Calculated properties

## Na<sub>2</sub>K<sub>2</sub>ZnBi<sub>2</sub> (R-3m)
DFT-PBEsol results
density ρ: 3.689 g/cc
average nearest-neighbor distance: 3.049 Å
unit-cell parameter a: 5.666 Å
c-axis length: 29.51 Å
average nearest-neighbor distance at the 6-coordinate Na site: 3.522 Å

## PbCd<sub>4</sub>Se<sub>5</sub> (I-4)
DFT-PBEsol results
density ρ: 5.798 g/cc
average nearest-neighbor distance: 2.669 Å
unit-cell parameter a: 9.816 Å
c-axis length: 6.252 Å
average nearest-neighbor distance at the 4-coordinate Pb site: 2.919 Å

## La2NiCu (Fm-3m)
DFT (r2SCAN) results
density ρ: 7.188 g/cc
average nearest-neighbor distance: 3.108 Å
unit-cell parameter a: 7.177 Å
minimum pair distance r<sub>min</sub> around Ni sites: 3.108 Å

## Mg4La2AuAg (Amm2), Amm2 order with 44% unlike pairs
DFT (r2SCAN) results
density ρ: 5.665 g/cc
average nearest-neighbor distance: 2.859 Å
unit-cell parameter a: 8.149 Å
lattice parameter b: 13.88 Å
c-axis length: 10.57 Å